With PBE0-D3(BJ)/SMD//B3LYP-D4, we obtain for Si(CH$_3$)(OH)$_2$–OSiH$_3$ + H$_3$PO$_4$ (aqueous Si–O cleavage, low-k organosilicate cluster model) (with 4 extra explicit water molecules and 1 M etchant, via an associative route) (remark: this method missed its lab check) a reactant-complex free energy at 25 °C, referenced to the free reactants of 12.6 kJ/mol, an activation free energy from the separated reactants to the first transition state (Si–O bond formation) at 25 °C of 72.0 kJ/mol, a Gibbs free energy of the intermediate (adduct) relative to the separated reactants at 25 °C of 66.4 kJ/mol, a ΔG$_{TS2}$ (Si-O breaking + H transfer, T = 25 °C, relative to the free reactants) of 71.5 kJ/mol and a G(product complex) − G(separated reactants) at 25 °C of 15.5 kJ/mol. Calculations on the Si-Si bond-breaking attack of HF$_2$⁻(aq) on the Si(OH)$_3$-Si(SiH$_3$)$_3$ cluster model of silicon (with 3 extra explicit water molecules and 1 M etchant, via an associative route) with PBE0-D3(BJ)/SMD//B3LYP-D4 (remark: this method missed its lab check) yield a reactant-complex free energy at 25 °C, referenced to the free reactants of 7.3 kJ/mol, an activation free energy from the separated reactants to the first transition state (Si–F bond formation) at 25 °C of 50.6 kJ/mol, a Gibbs free energy at 25 °C of adduct intermediate Int1 referenced to the infinitely separated reactants of 28.0 kJ/mol, a free energy of the Si–Si cleavage transition state TS2 at 25 °C relative to the reactants at infinite separation of 37.1 kJ/mol, a Gibbs free energy of the second intermediate (bond cleaved, new group on the central atom) relative to the separated reactants at 25 °C of 2.2 kJ/mol and a G$_{rel}$ of the 3rd TS (3 H transfers, T = 25 °C, separated reactants as reference) of 11.5 kJ/mol. Calculations on F⁻ attack on the germanium model cluster GeH$_2$(GeH$_3$)-GeH$_3$ with Ge–Ge bond rupture in aqueous solution (no further explicit waters, etchant at 1 mol/L, direct path with no adduct) with r2SCAN-D4/SMD//B3LYP-D4 (remark: this method missed its lab check; with so few waters the separated reactants lie too high, so the etchant seems too reactive) yield a reactant-complex free energy at 25 °C, referenced to the free reactants of 14.7 kJ/mol and a G(product complex) − G(separated reactants) at 25 °C of 49.0 kJ/mol. Calculations on the oxidation of the Ge–Ge bond in the germanium cluster model Ge(GeH$_3$)$_3$–GeH$_3$ by ClO⁻ in aqueous solution (etchant conc. 1 M, single-step oxidation, 3 added explicit H₂O) with LC-ωPBE-D3(BJ)/SMD//B3LYP-D4 (remark: this method missed its lab check) yield a reactant-complex free energy at 25 °C, referenced to the free reactants of 26.5 kJ/mol, a Gibbs energy of the transition state relative to the separated reactants (2 Ge-O bonds form, Ge-Ge breaks and O-Cl breaks, 25 °C) of 139.8 kJ/mol and a G(product complex) − G(separated reactants) at 25 °C of -283.9 kJ/mol. With LC-ωPBE-D3(BJ)/SMD//B3LYP-D4, we obtain for Si-O bond breaking by acid hydrolysis (H$_3$O⁺, aqueous) in the SiF$_3$-OSi(OH)$_3$ cluster model of SiO$_2$ (with 2 extra explicit water molecules and 1 M etchant, via an associative route) (remark: this method missed its lab check; probably too high, as the hydronium must stay beside the bond) a reactant-complex free energy at 25 °C, referenced to the free reactants of 26.3 kJ/mol, an activation free energy from the separated reactants to the first transition state (Si–O bond formation) at 25 °C of 49.8 kJ/mol, a Gibbs free energy at 25 °C of adduct intermediate Int1 referenced to the infinitely separated reactants of 40.2 kJ/mol, a ΔG of TS2 vs. separated reactants (Si–O formation, 25 °C) of 70.7 kJ/mol, a ΔG(separated reactants → adduct Int2) at 25 °C of 60.9 kJ/mol and a ΔG(separated reactants → adduct IM3) at 25 °C of 55.8 kJ/mol. With r2SCAN-D4/SMD//B3LYP-D4, we obtain for the aqueous oxidation of the Ge-Si bond of GeH(SiH3)2-SiH3 (a cluster model of SiGe) by H2SO5 (3 further explicit waters, etchant at 1 mol/L, its parts already together, one-step oxidation) (remark: this method missed its lab check) a reactant-complex free energy at 25 °C, referenced to the free reactants of 40.0 kJ/mol, a Gibbs energy of the transition state relative to the separated reactants (Ge-O forms, Si-O forms, Ge-Si breaks, O-O breaks and H transfer, 25 °C) of 74.9 kJ/mol and a G(product complex) − G(separated reactants) at 25 °C of -392.4 kJ/mol. Calculations on the attack of two HF molecules in water that cleaves the Al–N bond of Al(OH)$_2$(H$_2$O)-NHAl(OH)$_2$(H$_2$O) (a molecular model of AlN) (3 extra explicit H2O, [preassociated etchant] = 1 M, via initial coordination of the entering group to the metal) with r2SCAN-D4/SMD//B3LYP-D4 (remark: this method missed its lab check; includes the metal's uptake of water; the metal may hold too few waters; forms with a further bridge, which can be much lower, were left out) yield a reactant-complex free energy at 25 °C, referenced to the free reactants of -48.1 kJ/mol, an activation free energy from the separated reactants to the first transition state (Al–F bond formation) at 25 °C of -30.8 kJ/mol, a G$_{rel}$ of the 1st intermediate (intact bond, new metal-bound group other than H2O, T = 25 °C, referenced to separated reactants) of -84.2 kJ/mol, a ΔG of TS2 vs. separated reactants (Al–F formation, 25 °C) of -48.6 kJ/mol and a G(product complex) − G(separated reactants) at 25 °C of -146.2 kJ/mol. With LC-ωPBE-D3(BJ)/SMD//B3LYP-D4, we obtain for the combined H$_3$PO$_4$ and H$_3$O⁺ cleavage of the Si-O bond of Si(CH$_3$)$_3$-OSi(OH)$_3$, a cluster model of a silylated oxide or low-k film, in water (direct mechanism with no adduct intermediate, 3 additional explicit waters, preformed etchant complex at 1 mol/L) (remark: this method missed its lab check) a reactant-complex free energy at 25 °C, referenced to the free reactants of 27.6 kJ/mol and a G(product complex) − G(separated reactants) at 25 °C of 12.0 kJ/mol. Calculations on the aqueous cleavage of the Si-Si bond of SiH2F-SiH3 (a cluster model of silicon) by HF with H3O⁺ (3 further explicit waters, etchant at 1 mol/L, its parts already together, associative path) with ωB97M-V/SMD//B3LYP-D4 (remark: this method missed its lab check) yield a reactant-complex free energy at 25 °C, referenced to the free reactants of 34.1 kJ/mol, a Gibbs free energy of the intermediate (adduct) relative to the separated reactants at 25 °C of 42.4 kJ/mol, a G(TS2) − G(separated reactants) for Si–Si cleavage with H transfer at 25 °C of 115.5 kJ/mol and a G(product complex) − G(separated reactants) at 25 °C of -97.2 kJ/mol. Calculations on Si(OSiH$_3$)$_2$(OH)-OH + NH$_4$⁺/F⁻ (aqueous Si–O cleavage, SiO$_2$ cluster model) (3 more waters included explicitly, 1 mol dm⁻³ etchant with its components already associated, proceeds associatively) with LC-ωPBE-D3(BJ)/SMD//B3LYP-D4 (remark: this method missed its lab check) yield a reactant-complex free energy at 25 °C, referenced to the free reactants of 10.1 kJ/mol, an activation free energy from the separated reactants to the first transition state (Si–F bond formation) at 25 °C of 45.3 kJ/mol, a Gibbs free energy at 25 °C of adduct intermediate Int1 referenced to the infinitely separated reactants of 27.9 kJ/mol, a free energy at 25 °C of the second activated complex (2 hydrogen transfers) relative to the sum of the individual reactant free energies of 62.9 kJ/mol, a ΔG(separated reactants → adduct Int2) at 25 °C of 59.3 kJ/mol and a ΔG(separated reactants → adduct IM3) at 25 °C of 64.1 kJ/mol. Calculations on the acetic acid-assisted hydrolysis of the Si-N bond of Si(NH$_2$)$_3$-N(SiH$_3$)$_2$ (a cluster model of silicon nitride) in aqueous solution (with 3 extra explicit water molecules and 1 M etchant, via an associative route) with ωB97M-V/SMD//B3LYP-D4 (remark: this method missed its lab check) yield a reactant-complex free energy at 25 °C, referenced to the free reactants of 3.2 kJ/mol, a Gibbs free energy at 25 °C of adduct intermediate Int1 referenced to the infinitely separated reactants of 4.7 kJ/mol, a ΔG(separated reactants → adduct Int2) at 25 °C of 0.3 kJ/mol, a Gibbs energy ΔG of transition state 3 (hydrogen transfer step) with respect to infinitely separated reactants at 25 °C of 13.1 kJ/mol, a ΔG(separated reactants → adduct IM3) at 25 °C of 5.5 kJ/mol and a free energy of the Si–N bond-breaking transition state TS4 relative to the isolated reactants at 25 °C of 6.1 kJ/mol. With ωB97M-V/C-PCM//B3LYP-D4, we obtain for the aqueous cleavage of the Si-O bond of Si(CH=CH2)(CH3)2-OSiH3 (a cluster model of a silylated oxide or low-k film) by acid hydrolysis with H3O⁺ (3 extra explicit H2O, [etchant] = 1 M, direct route, no adduct) (remark: this method missed its lab check; probably too high, as the hydronium must stay beside the bond) a reactant-complex free energy at 25 °C, referenced to the free reactants of 41.0 kJ/mol, a relative free energy of the transition state with respect to the separated reactants, one Si-O bond forms, another Si-O bond breaks and H transfers, 25 °C of 99.8 kJ/mol and a G(product complex) − G(separated reactants) at 25 °C of 52.1 kJ/mol. Calculations on SiF$_3$-SiF$_3$ + F⁻ in water, Si-Si bond cleavage (cluster model of silicon) (with 3 extra explicit water molecules and 1 M etchant, via an associative route) with ωB97M-V/C-PCM//B3LYP-D4 (remark: this method missed its lab check) yield a reactant-complex free energy at 25 °C, referenced to the free reactants of 3.4 kJ/mol, a Gibbs free energy at 25 °C of adduct intermediate Int1 referenced to the infinitely separated reactants of -56.2 kJ/mol, a TS2 free energy at 25 °C referenced to infinitely separated reactants (Si-F bond forming, 3 H transfers) of -36.3 kJ/mol, a ΔG(separated reactants → adduct Int2) at 25 °C of -84.7 kJ/mol, a ΔG(TS3) vs. separated reactants, Si–Si bond breaking, T = 25 °C of -38.6 kJ/mol and a Gibbs free energy change ΔG from the free reactants to the 3rd intermediate (bond broken, central atom bearing a new group) at 25 °C of -52.7 kJ/mol. Calculations on hydrolytic cleavage of the tantalum–oxygen bond of the Ta$_2$O$_5$ model compound TaO(OH)$_2$-OTaO(OH)$_2$ by H2O in an aqueous medium (hydrolysis pathway, in pure water, 6 extra water molecules treated explicitly) with ωB97M-V/SMD//B3LYP-D4 (remark: this method missed its lab check; includes the metal's uptake of water; the metal may hold too few waters; forms with a further bridge, which can be much lower, were left out) yield a reactant-complex free energy at 25 °C, referenced to the free reactants of -117.1 kJ/mol, an activation free energy ΔG‡ for breaking the Ta-O bond at 25 °C (referenced to infinitely separated reactants) of -49.2 kJ/mol and a G(product complex) − G(separated reactants) at 25 °C of -76.7 kJ/mol. Calculations on the aqueous cleavage of the Si-O bond of Si(NH2)3-OSiH3 (a cluster model of silicon oxynitride) by H3PO4 with H3O⁺ (3 further explicit waters, etchant at 1 mol/L, its parts already together, associative path) with r2SCAN-D4/SMD//B3LYP-D4 (remark: this method missed its lab check) yield a reactant-complex free energy at 25 °C, referenced to the free reactants of -32.2 kJ/mol, an activation free energy from the separated reactants to the first transition state (Si–O bond formation) at 25 °C of -9.6 kJ/mol, a Gibbs free energy at 25 °C of adduct intermediate Int1 referenced to the infinitely separated reactants of -103.5 kJ/mol, a free energy at 25 °C of the second activated complex (2 hydrogen transfers) relative to the sum of the individual reactant free energies of -86.4 kJ/mol, a ΔG(separated reactants → adduct Int2) at 25 °C of -89.6 kJ/mol and a relative Gibbs energy of TS3 at 25 °C (Si-O bond formation and H transfer, separated reactants = 0) of -72.9 kJ/mol. With ωB97M-V/C-PCM//B3LYP-D4, we obtain for Sn–O bond cleavage in Sn(OH)-OSnOH (a cluster model of SnO) by H$_3$PO$_4$ in aqueous solution (3 added explicit waters, c(etchant) = 1 mol/L, via initial addition of the new group to the metal) (remark: this method missed its lab check; includes the metal's uptake of water; the metal may hold too few waters; forms with a further bridge, which can be much lower, were left out) a reactant-complex free energy at 25 °C, referenced to the free reactants of -99.0 kJ/mol, an activation free energy from the separated reactants to the first transition state (Sn–O bond formation) at 25 °C of -103.3 kJ/mol, a free energy at 25 °C of the intermediate with the bond unbroken and a new non-aqua ligand on the metal centre, relative to the isolated reactants of -122.8 kJ/mol and a G(product complex) − G(separated reactants) at 25 °C of -115.2 kJ/mol.